DFT results

Task: estimate the r2SCAN with semicore states result for a Zn atom (bonded to 4 O at 1.94 to 2.07 Å) in amorphous indium zinc oxide with an atomic In:Zn ratio of 2:1 (sample 3, generated by quenching, no defect introduced) (remark: such values missed their lab check; a learned potential made the glass).
Answer: ⁶⁷Zn quadrupole coupling constant (C_Q) 9.5 MHz

Q: What does LAK on r2SCAN geometries give for a Zn atom (bonded to 4 O; 2.53 Å from the defect) (the higher in coupling of 2 such) at an O vacancy holding two H (charge +2; as one H on metal and a hydroxyl; the missing O was bonded to 1 Ga and 2 Zn; nearest metals Ga at 1.7 Å, Zn at 2.1 Å, Zn at 2.1 Å, Zn at 2.9 Å and Zn at 3.8 Å) in amorphous Ga-Zn oxide (Ga:Zn = 1:1) (remark: such values missed their lab check; a learned potential made the glass)?
A: The ⁶⁷Zn quadrupole coupling constant (C_Q) is -21.1 MHz.

Q: What does LAK on r2SCAN geometries give for a Zn atom (neighbours O at 1.90, 1.97 and 2.06 Å; H at 1.63 Å; nearest metal Zn at 2.83 Å; 1.63 Å from the defect) at an O vacancy holding one H (charge +1; as H on metal; the missing O was bonded to 1 Ga and 2 Zn; nearest metals Zn at 1.7 Å, Zn at 1.9 Å, Ga at 2.4 Å, Zn at 2.8 Å and Zn at 2.8 Å) in amorphous gallium zinc oxide with an atomic Ga:Zn ratio of 1:5 (remark: such values missed their lab check; a learned potential made the glass)?
A: The ⁶⁷Zn quadrupole coupling constant (C_Q) is 24.1 MHz and the asymmetry parameter η of the electric field gradient tensor is 0.16.

Q: What does LAK on r2SCAN geometries give for a Zn atom (bonded to 4 O; 2.52 Å from the defect) at interstitial H (charge +1; as a hydroxyl; nearest metals Ga at 2.4 Å, Zn at 2.5 Å, Ga at 3.0 Å, Ga at 3.1 Å and Ga at 3.2 Å) in amorphous gallium zinc oxide with an atomic Ga:Zn ratio of 5:1 (remark: such values missed their lab check; a learned potential made the glass)?
A: The ⁶⁷Zn quadrupole coupling constant (C_Q) is 22.7 MHz.

Task: estimate the r2SCAN with semicore states result for a Zn atom (bonded to 4 O at 1.93 to 2.14 Å) in amorphous indium zinc oxide with an atomic In:Zn ratio of 1:3 (sample 7, generated by quenching, no defect introduced) (remark: such values missed their lab check; a learned potential made the glass).
Answer: ⁶⁷Zn quadrupole coupling constant (C_Q) 21.8 MHz

Q: What does r2SCAN meta-GGA give for a Zn atom (with a share of the trapped electrons; neighbours O at 1.95 and 2.04 Å; H at 1.68 Å; nearest metal In at 2.57 Å; 1.68 Å from the defect) at an O vacancy holding one H (charge -1; as H on metal; the missing O was bonded to 2 In and 2 Zn; nearest metals Zn at 1.7 Å, Zn at 1.9 Å, In at 2.4 Å, Zn at 2.5 Å and Ga at 3.2 Å) in amorphous indium gallium zinc oxide with an atomic ratio of In:Ga:Zn = 3:1:1 (remark: such values missed their lab check; a learned potential made the glass; it may ionize in a larger cell; metals trap two of the electrons, and in HSE06 such forms are almost never as stable as charge +1; includes a lasting rearrangement of the glass)?
A: The ⁶⁷Zn quadrupole coupling constant (C_Q) is -13.6 MHz and the asymmetry parameter η of the electric field gradient tensor is 0.42.

Task: estimate the HSE06 on r2SCAN geometries result for a Zn atom (bonded to 5 O; to 4 O without the defect; 2.33 Å from the defect) at an O vacancy holding one H (charge +1; as H on metal; the missing O was bonded to 1 In, 1 Ga and 1 Zn; nearest metals Ga at 1.8 Å, In at 2.1 Å, Zn at 2.3 Å, Ga at 3.1 Å and In at 3.7 Å) in amorphous In-Ga-Zn oxide (In:Ga:Zn = 3:2:1) (remark: such values missed their lab check; a learned potential made the glass).
Answer: ⁶⁷Zn quadrupole coupling constant (C_Q) 19.4 MHz

Task: estimate the LAK on r2SCAN geometries result for a Zn atom (bonded to 4 O; to 5 O without the defect; 2.39 Å from the defect) at an O vacancy (charge +2; the missing O was bonded to 2 Ga and 1 Zn; nearest metals Ga at 2.3 Å, Zn at 2.4 Å, Ga at 2.6 Å, Ga at 3.5 Å and Ga at 3.6 Å) in amorphous indium gallium zinc oxide with an atomic ratio of In:Ga:Zn = 1:4:1 (remark: such values missed their lab check; a learned potential made the glass).
Answer: ⁶⁷Zn quadrupole coupling constant (C_Q) 33.7 MHz

Task: estimate the LAK on r2SCAN geometries result for a Zn atom (bonded to 4 O; to 5 O without the defect; 2.52 Å from the defect) at an O vacancy (charge 0; the missing O was bonded to 2 Ga and 2 Zn; nearest metals Ga at 1.6 Å, Ga at 1.8 Å, Zn at 2.5 Å, Zn at 2.6 Å and Zn at 2.8 Å) in amorphous gallium zinc oxide with an atomic Ga:Zn ratio of 2:1 (remark: such values missed their lab check; a learned potential made the glass; the sign means little, as η is near 1).
Answer: ⁶⁷Zn quadrupole coupling constant (C_Q) 27.4 MHz

Q: What does LAK on r2SCAN geometries give for a Zn atom (bonded to 4 O at 1.93 to 2.08 Å) in amorphous indium zinc oxide with an atomic In:Zn ratio of 1:5 (sample 4, generated by quenching, no defect introduced) (remark: such values missed their lab check; a learned potential made the glass; the sign means little, as η is near 1)?
A: The ⁶⁷Zn quadrupole coupling constant (C_Q) is 24.0 MHz.

Task: estimate the LAK on r2SCAN geometries result for a Zn atom (bonded to 4 O at 1.95 to 1.99 Å) in amorphous indium gallium zinc oxide with an atomic ratio of In:Ga:Zn = 2:3:1 (sample 5, generated by quenching, no defect introduced) (remark: such values missed their lab check; a learned potential made the glass).
Answer: ⁶⁷Zn quadrupole coupling constant (C_Q) 20.6 MHz

Task: estimate the LAK on r2SCAN geometries result for a Zn atom (bonded to 4 O; 2.94 Å from the defect) at an O vacancy with one H 3.9 Å away (charge -1; as H on metal; the missing O was bonded to 4 Zn; the metals nearest to the vacant site are Zn at 1.6 Å, Zn at 1.8 Å, Zn at 1.9 Å, Zn at 2.1 Å and Zn at 2.9 Å) in amorphous gallium zinc oxide with an atomic Ga:Zn ratio of 1:2 (remark: such values missed their lab check; a learned potential made the glass; it may ionize in a larger cell; metals trap two of the electrons, and in HSE06 such forms are almost never as stable as charge +1).
Answer: ⁶⁷Zn quadrupole coupling constant (C_Q) 19.1 MHz

Q: What does HSE06 on r2SCAN geometries give for a Zn atom (neighbours O at 1.95, 1.97, 2.01 and 2.02 Å; nearest metal Zn at 3.01 Å; 2.14 Å from the defect) at an O vacancy (charge +2; the missing O was bonded to 1 In and 2 Zn; nearest metals Zn at 2.0 Å, Zn at 2.1 Å, In at 2.3 Å, Zn at 3.2 Å and In at 3.6 Å) in amorphous indium zinc oxide with an atomic In:Zn ratio of 5:1 (remark: such values missed their lab check; a learned potential made the glass)?
A: The ⁶⁷Zn quadrupole coupling constant (C_Q) is 33.6 MHz and the asymmetry parameter η of the electric field gradient tensor is 0.49.

Q: What does LAK on r2SCAN geometries give for a Zn atom (bonded to 4 O; 3.75 Å from the defect) at interstitial H (charge -1; as a hydroxyl; nearest metals Zn at 2.3 Å, Zn at 2.4 Å, In at 3.0 Å, Ga at 3.0 Å and In at 3.0 Å) in a-InGaZnO4 cooled at a rate of 270 × 10¹² K/s (remark: such values missed their lab check; a learned potential made the glass; metals trap two of the electrons, and in HSE06 such forms are almost never as stable as charge +1)?
A: The ⁶⁷Zn quadrupole coupling constant (C_Q) is -34.1 MHz.

Q: What does r2SCAN meta-GGA give for a Zn atom (bonded to 4 O; 3.71 Å from the defect) at interstitial H (charge -1; as H on metal; nearest metals Zn at 1.5 Å, Zn at 1.8 Å, Zn at 1.9 Å, Zn at 2.9 Å and Zn at 3.4 Å) in amorphous indium gallium zinc oxide with an atomic ratio of In:Ga:Zn = 2:1:3 (remark: such values missed their lab check; a learned potential made the glass; usually not the lowest form at this charge; includes a lasting rearrangement of the glass)?
A: The ⁶⁷Zn quadrupole coupling constant (C_Q) is 10.0 MHz and the asymmetry parameter η of the electric field gradient tensor is 0.61.

Task: estimate the r2SCAN meta-GGA result for a Zn atom (bonded to 3 O; to 4 O without the defect; 2.49 Å from the defect) at an O vacancy (charge 0; the missing O was bonded to 3 In and 1 Zn; nearest metals In at 1.9 Å, In at 2.2 Å, Zn at 2.5 Å, In at 2.6 Å and Ga at 3.2 Å) in amorphous In-Ga-Zn oxide (In:Ga:Zn = 4:1:1) (remark: such values missed their lab check; a learned potential made the glass).
Answer: ⁶⁷Zn quadrupole coupling constant (C_Q) 53.9 MHz and asymmetry parameter η of the electric field gradient tensor 0.28